First-principles data

When a neutral vacant sulfur site (Vac_{S}) (site 3 of 3) in rhombohedral TiSn3S7Se (space group No. 160) (periodic cell with 24 atoms) is calculated with hybrid DFT (HSE06), the theoretical widest gap near the Fermi level is 0.790 eV and the theoretical gap between filled and empty levels is 0.790 eV.
When a neutral Cd vacancy (next to 2 Se and 2 Te) in Mg2Cd2SeTe3 (space group Pmm2) (32-atom cell) is calculated with DFT (r2SCAN), the theoretical widest gap near the Fermi level is 1.462 eV and the theoretical gap between filled and empty levels is 1.462 eV.
When a silicon atom occupying a carbon lattice site (Si_{C}) in hexagonal YScCS (space group No. 186) (1 out of 8) is calculated with hybrid DFT (HSE06), the theoretical widest gap near the Fermi level is 0.235 eV and the theoretical gap between filled and empty levels is 0.235 eV.
We ran hybrid DFT (HSE06) on rhombohedral Ga2Al5P4As3 (space group No. 160) and found that its theoretical widest gap near the Fermi level is 1.820 eV and its theoretical gap between filled and empty levels is 1.820 eV.